{"formula": "H_i in low-density a-InGaZnO4 (ρ = 5.24 g/cm³)", "case": "168-atom sample no. 3", "xc": "DD-PBE0 + transition-state theory with r2SCAN prefactors", "remark": "a learned potential made the glass; the activation energy is too high, to judge by measurements", "log D (base 10, D in cm²/s) at 100 °C with EF pinned at the CBM and trapping in the -1 charge state": -26.3, "log D (base 10, D in cm²/s) at 200 °C with EF pinned at the CBM and trapping in the -1 charge state": -21.1, "log D (base 10, D in cm²/s) at 300 °C with EF pinned at the CBM and trapping in the -1 charge state": -17.7, "log D (base 10, D in cm²/s) at 400 °C with EF pinned at the CBM and trapping in the -1 charge state": -15.2}
{"formula": "a-In-Ga-O (In:Ga = 1:1) containing an H_i defect", "case": "180-atom sample no. 7", "xc": "DD-PBE0 + transition-state theory with r2SCAN prefactors", "remark": "a learned potential made the glass; the activation energy is too high, to judge by measurements", "log10 of the defect diffusion coefficient in cm²/s for charge state +1 at 100 °C": -23.5, "log10 of the defect diffusion coefficient in cm²/s for charge state +1 at 200 °C": -18.8, "log10 of the defect diffusion coefficient in cm²/s for charge state +1 at 300 °C": -15.6, "log10 of the defect diffusion coefficient in cm²/s for charge state +1 at 400 °C": -13.4}
{"formula": "a-Ga-Zn-O (Ga:Zn = 2:1) containing an H_i defect", "case": "168-atom sample no. 4", "xc": "HISS + transition-state theory with r2SCAN prefactors", "remark": "a learned potential made the glass; the activation energy is too high, to judge by measurements", "log D (base 10, D in cm²/s) at 100 °C with EF pinned at the CBM and trapping in the -1 charge state": -22.9, "log D (base 10, D in cm²/s) at 200 °C with EF pinned at the CBM and trapping in the -1 charge state": -18.2, "log D (base 10, D in cm²/s) at 300 °C with EF pinned at the CBM and trapping in the -1 charge state": -15.1, "log D (base 10, D in cm²/s) at 400 °C with EF pinned at the CBM and trapping in the -1 charge state": -12.9}
{"formula": "interstitial H in non-crystalline In2O3", "case": "180-atom sample no. 3", "xc": "r2SCAN + transition-state theory", "remark": "a learned potential made the glass; the activation energy is too high, to judge by measurements", "log10 of the defect diffusion coefficient in cm²/s for charge state +1 at 100 °C": -18.9, "log10 of the defect diffusion coefficient in cm²/s for charge state +1 at 200 °C": -15.3, "log10 of the defect diffusion coefficient in cm²/s for charge state +1 at 300 °C": -12.9, "log10 of the defect diffusion coefficient in cm²/s for charge state +1 at 400 °C": -11.2}
{"formula": "oxygen vacancy (V_O) in amorphous indium zinc oxide with In:Zn = 1:1", "case": "mean over samples", "xc": "DD-PBE0 + transition-state theory with r2SCAN prefactors", "remark": "a learned potential made the glass; not checked against measurements", "log D (base 10, D in cm²/s) at 100 °C with EF pinned at the CBM and trapping in the 0 charge state": -19.0, "log D (base 10, D in cm²/s) at 200 °C with EF pinned at the CBM and trapping in the 0 charge state": -15.4, "log D (base 10, D in cm²/s) at 300 °C with EF pinned at the CBM and trapping in the 0 charge state": -13.1, "log D (base 10, D in cm²/s) at 400 °C with EF pinned at the CBM and trapping in the 0 charge state": -11.4}
{"formula": "O-vacancy defect in a-In-Ga-Zn-O of metal composition In:Ga:Zn = 2:3:1 (atomic)", "case": "174-atom sample no. 8", "xc": "HISS + transition-state theory with r2SCAN prefactors", "remark": "a learned potential made the glass; not checked against measurements; the highest saddle's energy is only estimated; corrected for the glass's own relaxation", "log D (base 10, D in cm²/s) at 100 °C with EF pinned at the CBM and trapping in the 0 charge state": -21.8, "log D (base 10, D in cm²/s) at 200 °C with EF pinned at the CBM and trapping in the 0 charge state": -17.4, "log D (base 10, D in cm²/s) at 300 °C with EF pinned at the CBM and trapping in the 0 charge state": -14.6, "log D (base 10, D in cm²/s) at 400 °C with EF pinned at the CBM and trapping in the 0 charge state": -12.5}
{"formula": "O-vacancy defect in a-In-Ga-Zn-O of metal composition In:Ga:Zn = 1:2:1 (atomic)", "case": "171-atom sample no. 2", "xc": "HISS + transition-state theory with r2SCAN prefactors", "remark": "a learned potential made the glass; not checked against measurements; corrected for the glass's own relaxation", "log10 of the defect diffusion coefficient in cm²/s for charge state +2 at 100 °C": -21.0, "log10 of the defect diffusion coefficient in cm²/s for charge state +2 at 200 °C": -16.9, "log10 of the defect diffusion coefficient in cm²/s for charge state +2 at 300 °C": -14.4, "log10 of the defect diffusion coefficient in cm²/s for charge state +2 at 400 °C": -12.6}
{"formula": "oxygen vacancy (V_O) in amorphous gallium zinc oxide with Ga:Zn = 1:1", "case": "162-atom sample no. 5", "xc": "HISS + transition-state theory with r2SCAN prefactors", "remark": "a learned potential made the glass; not checked against measurements; the highest saddle's energy is only estimated; a lower path may be missing", "log D (base 10, D in cm²/s) at 100 °C with EF pinned at the CBM and trapping in the 0 charge state": -36.9, "log D (base 10, D in cm²/s) at 200 °C with EF pinned at the CBM and trapping in the 0 charge state": -28.9, "log D (base 10, D in cm²/s) at 300 °C with EF pinned at the CBM and trapping in the 0 charge state": -23.8, "log D (base 10, D in cm²/s) at 400 °C with EF pinned at the CBM and trapping in the 0 charge state": -20.4}
{"formula": "oxygen vacancy (V_O) in amorphous indium zinc oxide with In:Zn = 1:5", "case": "150-atom sample no. 6", "xc": "r2SCAN + transition-state theory", "remark": "a learned potential made the glass; not checked against measurements", "log10 of the defect diffusion coefficient in cm²/s for charge state +2 at 100 °C": -15.5, "log10 of the defect diffusion coefficient in cm²/s for charge state +2 at 200 °C": -12.6, "log10 of the defect diffusion coefficient in cm²/s for charge state +2 at 300 °C": -10.8, "log10 of the defect diffusion coefficient in cm²/s for charge state +2 at 400 °C": -9.5}
{"formula": "oxygen vacancy (V_O) in amorphous indium zinc oxide with In:Zn = 2:1", "case": "168-atom sample no. 3", "xc": "DD-PBE0 + transition-state theory with r2SCAN prefactors", "remark": "a learned potential made the glass; not checked against measurements; corrected for the glass's own relaxation; a lower path may be missing", "log10 of the defect diffusion coefficient in cm²/s for charge state +2 at 100 °C": -16.6, "log10 of the defect diffusion coefficient in cm²/s for charge state +2 at 200 °C": -13.1, "log10 of the defect diffusion coefficient in cm²/s for charge state +2 at 300 °C": -10.9, "log10 of the defect diffusion coefficient in cm²/s for charge state +2 at 400 °C": -9.4}
{"formula": "an O vacancy in amorphous In-Ga-Zn oxide (In:Ga:Zn = 4:1:1)", "case": "174-atom sample no. 2", "xc": "HSE06 (relaxed in HSE06) + transition-state theory with r2SCAN prefactors", "remark": "a learned potential made the glass; not checked against measurements; the highest saddle's energy is only estimated; corrected for the glass's own relaxation", "log D (base 10, D in cm²/s) at 100 °C with EF pinned at the CBM and trapping in the 0 charge state": -21.8, "log D (base 10, D in cm²/s) at 200 °C with EF pinned at the CBM and trapping in the 0 charge state": -17.5, "log D (base 10, D in cm²/s) at 300 °C with EF pinned at the CBM and trapping in the 0 charge state": -14.7, "log D (base 10, D in cm²/s) at 400 °C with EF pinned at the CBM and trapping in the 0 charge state": -12.8}
{"formula": "a-Ga-Zn-O (Ga:Zn = 5:1) containing an H_i defect", "case": "174-atom sample no. 6", "xc": "HSE06 (relaxed in HSE06) + transition-state theory with r2SCAN prefactors", "remark": "a learned potential made the glass; the activation energy is too high, to judge by measurements", "log D (base 10, D in cm²/s) at 100 °C with EF pinned at the CBM and trapping in the -1 charge state": -25.3, "log D (base 10, D in cm²/s) at 200 °C with EF pinned at the CBM and trapping in the -1 charge state": -20.0, "log D (base 10, D in cm²/s) at 300 °C with EF pinned at the CBM and trapping in the -1 charge state": -16.5, "log D (base 10, D in cm²/s) at 400 °C with EF pinned at the CBM and trapping in the -1 charge state": -14.0}
{"formula": "O-vacancy defect in a-In-Ga-Zn-O of metal composition In:Ga:Zn = 1:4:1 (atomic)", "case": "174-atom sample no. 2", "xc": "DD-PBE0 + transition-state theory with r2SCAN prefactors", "remark": "a learned potential made the glass; not checked against measurements", "log D (base 10, D in cm²/s) at 100 °C with EF pinned at the CBM and trapping in the 0 charge state": -32.7, "log D (base 10, D in cm²/s) at 200 °C with EF pinned at the CBM and trapping in the 0 charge state": -25.8, "log D (base 10, D in cm²/s) at 300 °C with EF pinned at the CBM and trapping in the 0 charge state": -21.5, "log D (base 10, D in cm²/s) at 400 °C with EF pinned at the CBM and trapping in the 0 charge state": -18.4}
{"formula": "O-vacancy defect in a-In-Ga-Zn-O of metal composition In:Ga:Zn = 3:1:1 (atomic)", "case": "168-atom sample no. 6", "xc": "HSE06 + transition-state theory with r2SCAN prefactors", "remark": "a learned potential made the glass; not checked against measurements", "log D (base 10, D in cm²/s) at 300 °C with EF pinned at the CBM and trapping in the 0 charge state": -14.9, "log D (base 10, D in cm²/s) at 400 °C with EF pinned at the CBM and trapping in the 0 charge state": -12.7}
{"formula": "hydrogen interstitial (H_i) in a-In-Ga-Zn-O with In:Ga:Zn = 10:1:1", "case": "177-atom sample no. 1", "xc": "HSE06 + transition-state theory with r2SCAN prefactors", "remark": "a learned potential made the glass; the activation energy is too high, to judge by measurements", "log10 of the defect diffusion coefficient in cm²/s for charge state +1 at 100 °C": -23.6, "log10 of the defect diffusion coefficient in cm²/s for charge state +1 at 200 °C": -18.7, "log10 of the defect diffusion coefficient in cm²/s for charge state +1 at 300 °C": -15.6, "log10 of the defect diffusion coefficient in cm²/s for charge state +1 at 400 °C": -13.3}
{"formula": "oxygen vacancy (V_O) in amorphous indium gallium oxide with In:Ga = 1:2", "case": "180-atom sample no. 3", "xc": "HISS + transition-state theory with r2SCAN prefactors", "remark": "a learned potential made the glass; not checked against measurements; the highest saddle's energy is only estimated", "log10 of the defect diffusion coefficient in cm²/s for charge state +2 at 100 °C": -15.4, "log10 of the defect diffusion coefficient in cm²/s for charge state +2 at 200 °C": -12.4, "log10 of the defect diffusion coefficient in cm²/s for charge state +2 at 300 °C": -10.4, "log10 of the defect diffusion coefficient in cm²/s for charge state +2 at 400 °C": -9.0}
{"formula": "an O vacancy in amorphous In-Ga-Zn oxide (In:Ga:Zn = 2:1:1)", "case": "171-atom sample no. 4", "xc": "DD-PBE0 + transition-state theory with r2SCAN prefactors", "remark": "a learned potential made the glass; not checked against measurements; the highest saddle's energy is only estimated; corrected for the glass's own relaxation", "log10 of the defect diffusion coefficient in cm²/s for charge state +2 at 100 °C": -16.4, "log10 of the defect diffusion coefficient in cm²/s for charge state +2 at 200 °C": -13.3, "log10 of the defect diffusion coefficient in cm²/s for charge state +2 at 300 °C": -11.3, "log10 of the defect diffusion coefficient in cm²/s for charge state +2 at 400 °C": -9.9}
{"formula": "a-In-Zn-O (In:Zn = 5:1) containing an H_i defect", "case": "174-atom sample no. 5", "xc": "r2SCAN + transition-state theory", "remark": "a learned potential made the glass; the activation energy is too high, to judge by measurements", "log10 of the defect diffusion coefficient in cm²/s for charge state +1 at 100 °C": -18.6, "log10 of the defect diffusion coefficient in cm²/s for charge state +1 at 200 °C": -14.8, "log10 of the defect diffusion coefficient in cm²/s for charge state +1 at 300 °C": -12.3, "log10 of the defect diffusion coefficient in cm²/s for charge state +1 at 400 °C": -10.5}
{"formula": "hydrogen interstitial (H_i) in a-In-Ga-Zn-O with In:Ga:Zn = 4:2:3", "case": "168-atom sample no. 3", "xc": "HISS + transition-state theory with r2SCAN prefactors", "remark": "a learned potential made the glass; the activation energy is too high, to judge by measurements; corrected for the glass's own relaxation", "log10 of the defect diffusion coefficient in cm²/s for charge state +1 at 100 °C": -19.9, "log10 of the defect diffusion coefficient in cm²/s for charge state +1 at 200 °C": -15.9, "log10 of the defect diffusion coefficient in cm²/s for charge state +1 at 300 °C": -13.3, "log10 of the defect diffusion coefficient in cm²/s for charge state +1 at 400 °C": -11.4}
{"formula": "oxygen vacancy (V_O) in amorphous indium gallium oxide with In:Ga = 2:1", "case": "180-atom sample no. 2", "xc": "DD-PBE0 + transition-state theory with r2SCAN prefactors", "remark": "a learned potential made the glass; not checked against measurements; the highest saddle's energy is only estimated", "log10 of the defect diffusion coefficient in cm²/s for charge state +2 at 100 °C": -18.4, "log10 of the defect diffusion coefficient in cm²/s for charge state +2 at 200 °C": -14.7, "log10 of the defect diffusion coefficient in cm²/s for charge state +2 at 300 °C": -12.3, "log10 of the defect diffusion coefficient in cm²/s for charge state +2 at 400 °C": -10.7}
{"formula": "an O vacancy in amorphous In-Ga-Zn oxide (In:Ga:Zn = 1:1:2)", "case": "162-atom sample no. 3", "xc": "HISS + transition-state theory with r2SCAN prefactors", "remark": "a learned potential made the glass; not checked against measurements", "log10 of the defect diffusion coefficient in cm²/s for charge state +2 at 100 °C": -24.6, "log10 of the defect diffusion coefficient in cm²/s for charge state +2 at 200 °C": -19.2, "log10 of the defect diffusion coefficient in cm²/s for charge state +2 at 300 °C": -15.7, "log10 of the defect diffusion coefficient in cm²/s for charge state +2 at 400 °C": -13.3}
{"formula": "oxygen vacancy (V_O) in amorphous gallium zinc oxide with Ga:Zn = 1:5", "case": "150-atom sample no. 5", "xc": "DD-PBE0 + transition-state theory with r2SCAN prefactors", "remark": "a learned potential made the glass; not checked against measurements", "log D (base 10, D in cm²/s) at 100 °C with EF pinned at the CBM and trapping in the 0 charge state": -36.4, "log D (base 10, D in cm²/s) at 200 °C with EF pinned at the CBM and trapping in the 0 charge state": -28.8, "log D (base 10, D in cm²/s) at 300 °C with EF pinned at the CBM and trapping in the 0 charge state": -23.8, "log D (base 10, D in cm²/s) at 400 °C with EF pinned at the CBM and trapping in the 0 charge state": -20.3}
{"formula": "interstitial H in amorphous In-Ga-Zn oxide (In:Ga:Zn = 1:1:4)", "case": "156-atom sample no. 2", "xc": "HISS + transition-state theory with r2SCAN prefactors", "remark": "a learned potential made the glass; the activation energy is too high, to judge by measurements", "log10 of the defect diffusion coefficient in cm²/s for charge state +1 at 100 °C": -20.2, "log10 of the defect diffusion coefficient in cm²/s for charge state +1 at 200 °C": -16.1, "log10 of the defect diffusion coefficient in cm²/s for charge state +1 at 300 °C": -13.5, "log10 of the defect diffusion coefficient in cm²/s for charge state +1 at 400 °C": -11.6}
{"formula": "a-Ga-Zn-O (Ga:Zn = 1:2) containing an H_i defect", "case": "156-atom sample no. 6", "xc": "DD-PBE0 + transition-state theory with r2SCAN prefactors", "remark": "a learned potential made the glass; the activation energy is too high, to judge by measurements; a lower path may be missing", "log D (base 10, D in cm²/s) at 100 °C with EF pinned at the CBM and trapping in the -1 charge state": -27.3, "log D (base 10, D in cm²/s) at 200 °C with EF pinned at the CBM and trapping in the -1 charge state": -21.7, "log D (base 10, D in cm²/s) at 300 °C with EF pinned at the CBM and trapping in the -1 charge state": -18.0, "log D (base 10, D in cm²/s) at 400 °C with EF pinned at the CBM and trapping in the -1 charge state": -15.3}